When the (0001) surface of AgAl (P63/m) (9.4 Å film) is calculated with PBEsol, the vacuum work function is 4.34 eV.
We ran PBEsol+DMFT on BiFeAl2O6 (R3) (remark: not the ground state) and found that its largest long-lived d-shell local moment in the paramagnetic state is 4.755 Bohr magnetons and its largest unscreened (instantaneous) d-shell local moment is 4.777 Bohr magnetons.
When Nb3S4 (P63/m) is calculated with r2SCAN-L, the electronic DOS in a window of about ±0.4 eV centered on the Fermi energy is 0.447 states/eV per atom.
We ran PBEsol on the (0001) surface of Nb4V2Mo3 (P-3m1) (16.3 Å film) and found that its vacuum work function is 4.06 eV.
When a neutral Ca interstitial in CaIn2TiO6 (R3) (40-atom cell) is calculated with WC (remark: doubtful: the moment doesn't fit the electron count, so bands are partly filled on this k-mesh), the calculated maximum gap around the Fermi energy is 2.668 eV and the calculated gap between the highest occupied and lowest unoccupied levels is 0.000 eV.
We ran revTPSS on a (10-10)-oriented surface of Be₃ZnCd₂Se₃Te₃ (P31m, No. 157) (18.3 Å thick layer) and found that its valence band maximum below the vacuum level is 5.38 eV.
When a (110)-oriented surface of Sc₃BiTe₂ (I4/mmm, No. 139) (11.7 Å thick layer) is calculated with HSE03, the calculated energy gap is 0.00 eV.
When Sc_Ti in TiV₅ (C2/m, No. 12) (substitution level 1/4) is calculated with r2SCAN, the electronic DOS in a window of about ±0.4 eV centered on the Fermi energy is 1.475 states/eV per atom.
When the (11-20) surface of Co2PdNi5 (R3m) (6.3 Å film) is calculated with r2SCAN, the net magnetic moment μ is 1.00 μB/atom.
We ran PBEsol on the (100) surface of FeCo3 (I4/mmm) (8.7 Å film) and found that its electronic DOS in a window of about ±0.2 eV centered on the Fermi energy is 1.183 states/eV per atom, its spin polarization near EF is -62.60 % and its largest local magnetic moment (spin contribution) is 2.848 Bohr magnetons.
We ran RS-DDH on ScCuSe₂ (P3m1, No. 156) and found that its calculated energy gap is 1.41 eV.
We ran PBEsol on Sr₅AgZn₄ (P4/mmm, No. 123) and found that its lowest zone-center optical phonon frequency (negative if imaginary) is 37.09 cm⁻¹.
We ran r2SCAN on Zn substituting for Au in YAu2 (I4/mmm) (1 in 18) and found that its lattice constant a is 3.720 Å, its cell parameter along the c axis is 9.022 Å, its average of the 10 shortest interatomic distances from the doping site is 2.996 Å and its relative variation of the volume per atom is -0.211 %.
When VMo₂CrN₄ (P3m1, No. 156) is calculated with PBEsol, the electronic DOS in a window of about ±0.4 eV centered on the Fermi energy is 0.430 states/eV per atom.
We ran HSE06 on SrPb₂C₃O₉ (C2, No. 5) and found that its mean atomic volume is 14.8 Å^3/atom.
We ran r2SCAN+SOC on a neutral Rh-on-Si antisite in NbRh5Si (P4/mmm) (28-atom cell) and found that its electronic DOS in a window of about ±0.4 eV centered on the Fermi energy is 0.855 states/eV per atom.
We ran HISS on neutral V_P (6-fold site) in α-WP₂ (supercell of 36 atoms) and found that its electronic DOS in a window of about ±0.4 eV centered on the Fermi energy is 0.329 states/eV per atom.
When Nb_Hf in HfTiGe (P4/nmm, No. 129) (substitution level 1/8) is calculated with TM (remark: doubtful: it includes the strain energy of another functional's geometry), the energy of substitution is 0.47 eV.
When a (11-20)-oriented surface of CoPtCu₄ (P-3m1, No. 164) (7.8 Å thick layer) is calculated with HSE06, the electronic DOS in a window of about ±0.2 eV centered on the Fermi energy is 0.307 states/eV per atom, the spin polarization near EF is -7.16 % and the largest local magnetic moment (spin contribution) is 2.049 Bohr magnetons.
We ran PBEsol on BaCaZnIn (F-43m) and found that its electronic DOS in a window of about ±0.4 eV centered on the Fermi energy is 0.727 states/eV per atom.
When InAsF₆ (R-3, No. 148) is calculated with PBEsol, the calculated energy gap is 3.46 eV.
We ran r2SCAN+D3(BJ) on Ba₃ZrRu₂O₉ (P6₃/mmc, No. 194) and found that its formation enthalpy is -2.60 eV per atom.
When Au6Sn2BiSb3 (Amm2) is calculated with r2SCAN, the density is 11.67 g/cc, the average distance from each atom to its closest neighbor is 2.815 Å, the lattice constant a is 5.706 Å, the unit cell dimension b is 5.707 Å, the cell parameter along the c axis is 17.42 Å and the mean separation ⟨d⟩ between antimony and its 6 closest neighbors is 2.858 Å.
When Co_Ni in YNiP (P6₃/mmc, No. 194) (substitution level 1/12) is calculated with LDA (remark: doubtful: it includes the strain energy of another functional's geometry), the energy of substitution is 0.41 eV.
We ran r2SCAN+D3(BJ) on Br_S (site 1 of 5) in ZrSn₃S₅Te₃ (P3m1, No. 156) (substitution level 1/15) and found that its electronic DOS in a window of about ±0.4 eV centered on the Fermi energy is 0.226 states/eV per atom.
When a neutral Ta vacancy in TaWCr2 (Fm-3m) (32-atom cell, from the pure elements) is calculated with r2SCAN, the E_form is 4.95 eV.
When Br_C in rhombohedral Ni₃C (substitution level 1/8) is calculated with r2SCAN+rVV10, the electronic DOS in a window of about ±0.4 eV centered on the Fermi energy is 0.594 states/eV per atom.
We ran SevenNet-l3i5 (machine-learned potential) on ZrNiSi₂ (Cmcm, No. 63) and found that its lowest zone-center optical phonon frequency (negative if imaginary) is 91.73 cm⁻¹.
We ran LDA on Ni_Ge in hexagonal-diamond Ge (substitution level 1/48) (remark: doubtful: it includes the strain energy of another functional's geometry) and found that its energy of substitution is 0.95 eV.
We ran WC on a neutral Mg-on-S antisite in NaMgSO4F (C2/c) (32-atom cell) and found that its total magnetization of the cell is 2 Bohr magnetons and its largest local magnetic moment (spin contribution) is 0.388 Bohr magnetons.
When Sn substituting for Pb in Na2PbI4 (Cmmm) (25% Sn) is calculated with HSE06, the lattice constant a is 9.220 Å, the unit cell dimension b is 13.12 Å, the cell parameter along the c axis is 4.610 Å, the average of the 6 shortest interatomic distances from the doping site is 3.198 Å and the relative variation of the volume per atom is -0.343 %.
We ran PBEsol on a (110)-oriented surface of ZrMoO₄ (I4₁/amd, No. 141) (5.3 Å thick layer) and found that its EA is 3.26 eV.